When Li2CdSiSeTe3 in Cm is calculated with DFT (r2SCAN) (remark: doubtful), the hole mass (harmonic mean over directions) is 0.798 m_e.
When BaMgCO3F2 in P63/m is calculated with DFT-PBEsol (remark: doubtful), the hole mass (harmonic mean over directions) is 5.230 m_e.